Calculated properties

Within HSE06 hybrid DFT, anion-substituted WZ AlN ([As] = 2.08% of anions) (stress-free, Al48N47As cell, single domain) (remark: not checked against measurements) is found to have a piezoelectric stress coefficient e33 of 1.54 C/m², a piezoelectric stress coefficient e31 of -0.58 C/m², a piezoelectric stress coefficient e15 of -0.32 C/m² and a piezoelectric modulus e31,f of a laterally clamped film of -1.03 C/m².
Within DFT (PBEsol), rutile TiO2 with 1 Zn for Ti and 2 interstitial H in 16 formula units (lowest arrangement found, stress-free, space group P1, the ideal rutile cell's axes a ≤ b) (remark: not checked against measurements; the rutile cell can't hold a distortion that may lower it) is found to have an a-axis lattice constant of 4.552 Å, a b lattice parameter of 4.684 Å, a lattice constant c of 2.947 Å, a V_f.u. of 31.42 Å^3 and a maximum deviation of the cell angles from 90° of 0.6 deg.
Al(iPr-amd)(C2H5)2 adsorbed on Al/Cu-terminated η2-CuAl(001) (axes b < c < a) (iPr-amd: N,N'-diisopropylacetamidinate) was studied in rev-vdW-DF2 (remark: this method missed its lab check on binding energies; some starts fell apart, so it may be short-lived), where its adsorption free energy in the harmonic approximation at 200 °C and 10 Pa equals 0.56 eV, its adsorption free energy in the harmonic approximation at 300 °C and 10 Pa equals 0.94 eV and its adsorption free energy in the harmonic approximation at 400 °C and 10 Pa equals 1.32 eV.
A S dopant on an O site in hafnium zirconate (Pc) (on the O site with 2 Hf + 1 Zr neighbours at a mean 2.11 Å, net spin 1 μB at charge +1 and 0 μB at charge 0) was studied in HSE06 hybrid DFT (remark: one charge is never the lowest (negative U)), where its (0/+) thermodynamic transition level above the valence band edge equals 1.52 eV and its (0/+) thermodynamic transition level below the conduction band edge equals 4.10 eV.
A metal with a share of the trapped electrons at an O vacancy holding one H (charge -1; with two electrons trapped on metals) in In-Ga-Zn oxide (amorphous, 3:2:1 metal atomic ratio) was studied in LAK ΔSCF on r²SCAN geometries (remark: not checked against measurements; a learned potential made the glass; without the cell's charged background, about 0.2 eV higher per unit of positive charge; most sites may ionize in a larger cell; some sites include a lasting rearrangement of the glass; most sites are probably less stable than at charge +1), where its mean Ga 2p core-level binding-energy shift over 18 Ga sites (relative to the Ga mean in the defect-free film) equals -0.47 eV, its lowest shift in Ga 2p core-electron binding energy (ΔCEBE) among 18 gallium sites, measured from the gallium mean in the defect-free film equals -0.93 eV, its highest Ga 2p core-level shift among 18 Ga sites, relative to the mean Ga 2p binding energy of the defect-free film equals 0.07 eV, its site-averaged Ga 2p CLS in 3-fold oxygen coordination (13 sites, site BE minus mean Ga BE in the defect-free film) equals -0.55 eV, its site-averaged Ga 2p CLS in 4-fold oxygen coordination (3 sites, site BE minus mean Ga BE in the defect-free film) equals -0.15 eV and its mean In 3d core-level binding-energy shift over 39 In sites (relative to the In mean in the defect-free film) equals -0.45 eV.
Within DFT (PBEsol), Y on Hf's site in a stack of monoclinic HfO2(010) between Mo(110) electrodes (2.6 Å from the electrode's outer plane at interface 1, at a site bonded to 1 Mo + 5 O, 9.4×10¹³ per cm²) (remark: one site in one model; not checked against measurements) is found to have a formation energy at the electrode's Fermi level against hcp Y and hcp Hf of -0.53 eV.
rock salt ZnO with Li on 25% of the cation sites and Ga on 25% of the cation sites (stress-free, one quasi-random Zn24Li12Ga12O48 cell) was studied in r²SCAN+rVV10, where its ECN of O equals 5.6 and its mean bond length at O sites equals 2.078 Å.
Within RPBE//rev-vdW-DF2, the HfSi(210) surface step from NH3* + Br* to NH2* + HBr* (reaction on the Si-terminated slab, bulk cell b < c < a) (remark: a lower path, on which other bonds change too, may exist) is found to have an E_act vs. separately adsorbed reactants of 2.35 eV.
A substitutional I dopant in cubic diamond (carbon) (charge +2, 1 unpaired electron, no free-carrier scattering, 1e20 defects/cm³) was studied in HSE06 (partly with r²SCAN force constants) + T-matrix and Boltzmann transport (remark: the same calculation in r2SCAN missed its lab check on dopants that give free carriers; leaves out scattering by the defect's spin or reorientation; from a small supercell, whose images affect the defect strongly), where its k_L (T = 300 K, boundary scattering length 20 nm) equals 58.4 W/m-K, its k_L (T = 300 K, boundary scattering length 100 nm) equals 137 W/m-K and its k_L (T = 300 K, boundary scattering length 1000 nm) equals 213 W/m-K.
Within DD-PBE0 on HSE06 geometries, an O dopant on an As site paired with a Si dopant on a Ga site in zinc-blende gallium monoarsenide (F-43m) (charge -1, spin 1/2, about Cs symmetry, nucleus: Si with 1 O at 1.60 Å and 3 As at 2.37 to 2.50 Å, part of the defect, 3.8 Å from the atom with the most spin) (remark: this charge is never the stable one) is found to have a Voronoi atomic spin population ρ of 0.002 electrons.
Within r²SCAN+rVV10, a single P atom adsorbed on clean orthorhombic NiSi(010) (Pnma axes, b shortest) (remark: probably depends on the cell's size; the thin slab distorts; the surface is metastable, as it has a lower form) is found to have a shortest adatom–Si bond length at the global-minimum site of 2.20 Å, a height h at the preferred adsorption site, above the top atom of the clean surface of 1.27 Å, a net Bader charge at the lowest-energy adsorption site of -1.09 e and an absolute value of the Hirshfeld-projected spin moment on the adatom, most stable site of 0.00 Bohr magnetons.
Within a mean-field microkinetic model on optB88-vdW//rev-vdW-DF2 (worse than guessing on published processes), thermal ALD of Ir on Ir(100) from Ir(hfac)(CO)2, then O2, then H2 (doses: 10 Pa for 2 s then 100 Pa for 10 s then 100 Pa for 10 s, with 5 s purges, hfac: hexafluoroacetylacetonate) (remark: this model missed its lab check; the model has no sink for the precursor's carbon, so any that stays limits growth; self-limited growth) is found to have a net Ir growth per cycle at 100 °C of 0.47 atoms/nm² and a net Ir growth per cycle at 300 °C of 2.4 atoms/nm².
Within r2SCAN meta-GGA, near-interfacial O_i defect in an a-HfO2/a-In2O3 stack (2.9 Å into the amorphous In2O3 from interface 2, bonded to 1 Hf + 2 In at charge +1, bonded to 4 In at charge -2) (remark: one site in one model; the defect moves or rebonds away from this site; a charge may be bound only by the small cell; the same calculation in HSE06 missed its lab check) is found to have an effective correlation energy U for defect charge q = +1 of -0.13 eV.
An H atom (neighbours In at 1.79 Å (which has 5 O), In at 1.98 Å (5 O); nearest O at 2.47 and 2.52 Å) at an O vacancy with one H 3.8 Å away (charge 0; as H on metal; the missing O was bonded to 2 In and 1 Zn; the metals nearest to the vacant site are Zn at 1.6 Å, Ga at 1.8 Å, Zn at 2.2 Å, Zn at 3.1 Å and In at 3.1 Å) in In-Ga-Zn oxide (amorphous, 2:1:2 metal atomic ratio) was studied in r2SCAN meta-GGA (remark: a learned potential made the glass; this form is never the stable one in HSE06), where its l = 0 component of the spin population in the atom's PAW augmentation sphere equals 0.003 electrons.
the gas-phase reaction W(CH3)6 + HI → W(CH3)5I + CH4 was studied in PW6B95-D3(BJ)//ωB97X-D3(BJ) (remark: the same calculation in ωB97M-V missed its lab check on activation energies), where its enthalpy of the singlet transition state relative to the separated reactants at 298 K equals 27.4 kJ/mol.
SiHI2/CoSi2(111) (Si-terminated) with 3.4 EtCp/nm² preadsorbed (1.49 nm² cell) was studied in rev-vdW-DF2 (remark: this method missed its lab check on clean surfaces; the layer has a lower arrangement that the search missed), where its reaction energy to form it from the gases HI, SiH4 and H2 equals -1.68 eV.
the gas-phase abstraction Pt(CH3)2(cod) + NH2 → Pt(cyclo[CH2CH2CHCHCH2CHCHCH])(CH3)2 + NH3 (cod: 1,5-cyclooctadiene) was studied in ωB97X-D3(BJ), where its ΔS‡ (298 K, 1 bar, doublet path, vs. separated reactants) equals -131.4 J/(mol K) and its ZPE correction to the doublet barrier height measured from the isolated reactants equals -3.3 kJ/mol.
A C atom (in a molecule with no bond to the surface; bonded to 2 H, C and S) of intact adsorbed HexSH on Ru(0001) fully covered with fcc-site H (coverage 0.99 per nm²) was studied in r²SCAN ΔSCF on r²SCAN+rVV10 geometries (remark: its lab check passed, but had no case like this), where its C 1s core-level binding energy (CLBE, Fermi-level reference, aligned to one measured peak) equals 285.07 eV.
subsurface interstitial F under the Ru/Si-terminated CsCl-type RuSi(110) surface (1.4 F atoms/nm², most stable site 2.15 to 4.3 Å deep) was studied in r²SCAN+rVV10 on rescaled rev-vdW-DF2 geometries (remark: the same calculation in rev-vdW-DF2 missed its lab check on pure metals), where its ΔE_abs = E(host + F) + ½ E(H2, gas) − E(host) − E(HF, gas) equals 4.41 eV and its energy difference ΔE with respect to F at the surface adsorption site equals 5.39 eV.
Within rev-vdW-DF2//r²SCAN+rVV10, the etch step CH3Cl(g) → CH3 (on 1 Ge) + Cl (on 1 Si) (CH3Cl breaking its C-Cl bond) on clean Si0.5Ge0.5(100) p(2×2) with asymmetric dimers (1.22 nm² cell) (remark: not checked against measurements; one random arrangement of the alloy) is found to have an energy change on adsorption of the intact reactant (negative if bound) of -0.53 eV and an E(product) − E(separated reactants) of -2.44 eV.
the antipolar Pbca phase of Hf0.5Zr0.5O2 with Al substituted on 6.25% of the cation sites and 1.56% of the O sites vacant for charge compensation (clamped to the polar phase's (001) plane at +1% biaxial strain, in its own lowest orientation, one quasi-random Hf15Zr15Al2O63 cell) was studied in r²SCAN+rVV10, where its mean Bader charge on Al atoms equals 2.59 e, its mean Bader charge on Hf atoms equals 2.73 e, its mean Bader charge on Zr atoms equals 2.68 e and its mean Bader charge on O atoms equals -1.37 e.
Within r²SCAN+rVV10, Ag(100) slab, initially bare, with O surface coverage of 9.0 atoms per square nanometre (1.33 nm² cell) (remark: a rebuilt layer, which a real surface needn't reach) is found to have an avg. Bader partial charge prior to modification, surface Ag binding 2 added O of 0.00 e, a mean Bader charge of surface Ag bonded to 2 added O, after modification of 0.42 e, a d_bb(Ag–Ag), mean over intact back bonds, before modification, surface Ag bonded to 2 added O of 2.879 Å and an average length of the unbroken Ag–Ag back bonds after surface modification, for surface Ag atoms with 2 added O attached of 2.945 Å.
an unsupported 6-cation-layer ZrO2 (-111) slab cleaved from the monoclinic P21/c phase (bare, doped with 2 Sm for Zr and 1 O vacancy per 44 Å² cell, dopants in the outermost cation layer) was studied in one-shot HSE06 on r²SCAN+rVV10 orbitals and geometries (remark: the same calculation in r2SCAN+rVV10 missed its lab check), where its ΔE_seg from the slab center, negative if favorable equals -1.143 eV per Sm.
Within HSE06 on r²SCAN geometries, an In atom (bonded to 5 O; 3.99 Å from the defect) at an O vacancy holding one H (charge -1; as H on metal; the missing O was bonded to 2 In and 2 Zn; nearest metals Zn at 1.7 Å, In at 1.9 Å, Zn at 2.2 Å, In at 2.4 Å and Zn at 3.3 Å) in amorphous In-Ga-Zn oxide (In:Ga:Zn = 3:1:1) (remark: such values missed their lab check, which had only other elements; a learned potential made the glass; it may ionize in a larger cell; metals trap two of the electrons, and in HSE06 such forms are almost never as stable as charge +1) is found to have a quadrupole coupling constant C_Q of ¹¹⁵In of 199 MHz.